First-principles data

K2PdCl3Br (space group Amm2, #38)
functional: PBEsol+DMFT
calculated bandgap: 1.6 eV

InCdGaF6 (space group P312, #149), +3.6% equibiaxial strain in (0001)
functional: DFT-PBEsol
calculated bandgap: 2.3 eV

HfTi3N4 (space group Pmmm, #47)
functional: PBEsol+DMFT
calculated bandgap: 0.0 eV

Li2YSbSe4 (space group P2/m, #10)
functional: r²SCAN0
calculated bandgap: 2.4 eV

CaMgPtGaO6 (space group R3)
functional: DFT-PBEsol
calculated bandgap: 0.0 eV

InAl6N7 (space group R3m, #160)
functional: HSE12s
calculated bandgap: 2.6 eV

YTeF (space group Cmcm, #63)
functional: SG4
calculated bandgap: 1.3 eV

Ba4SeTe3 (space group Cmmm, #65)
functional: QSGW
calculated bandgap: 2.8 eV